{"compound": "protolytic elimination of CH4 from Pt(CH3)I(CO)2 + HI to form PtI2(CO)2 in the gas phase", "method": "r²SCAN-D4//ωB97X-D3(BJ)", "remark": "the same calculation in ωB97M-V missed its lab check on transition metals' reaction enthalpies", "heat of reaction ΔH at 298 K [kJ mol⁻¹]": -114.2}
{"compound": "fluorinated (-111)-oriented slab of monoclinic ZrO2 with 18.0 × 10¹⁴ fluorine atoms per cm²", "system": "reaction Zr(OCH3)2* + F* + CH3OH(g) → Zr(OCH3)3* + HF(g) at a top Zr atom (originally bonded to 6 F; already out on the surface, 6.4 Å from its lattice site), reconstructed surface, 1.33 nm² cell", "method": "r²SCAN+rVV10", "remark": "not checked against measurements; includes a rearrangement of the surface; the surface has many rebuilt forms, and lower ones may exist; the surface is metastable, as it has a lower form", "ligand-uptake reaction energy [eV]": 0.26}